formula, symmetry, case, theory, remark, result
MoCoNi2, Cmcm, "(001) surface, 4.1 Å film", r²SCAN, -, ⟨dNN⟩ 2.352 Å; distance between the top and bottom atomic planes of the slab 2.132 Å; minimum distance between any two atoms 2.287 Å
Hf3PtS4Te4, P2/m, "sheet, 2 layers", HSE06+D3(BJ), -, theoretical electronic band gap 0.00 eV
Fe2B, I4/mcm, "Pt substituting for Fe, 1 in 16", HSE, -, "near-Fermi-level density of states (DOS, window half-width ≈ 0.4 eV) 0.299 states/eV per atom; spin polarization near EF -20.68 %; M_tot per cell 40.84 μ_B; largest local magnetic moment (spin contribution) 3.042 μ_B"
RbK2SbBr6, R3, "Se on the Br site (site 2 of 2), site fraction 1/18", DFT-LDA, doubtful: it includes the strain energy of another functional's geometry, substitution energy E_sub 2.67 eV